Calculated properties

formula; system; method; q_IAO(W) [e]; Σq_IAO over the C2O4 ligand [e]; Σq_IAO over the C2HO4 ligand [e]; average oxo ligand charge (IAO) [e]; IAO partial charge of the OH ligand [e]; intrinsic atomic orbital (IAO) charge of the most positive hydrogen [e]
[WO2(C2HO4)(C2O4)(OH)]²⁻ anion in water; "distorted octahedral, singlet, ligand bound by 3 carboxyl O, protonated at carboxyl O; ligand, in any protonation state: oxalate"; ωB97M-V/SMD//B3LYP-D4 with no outer waters; 2.04; -1.39; -0.74; -0.73; -0.44; 0.433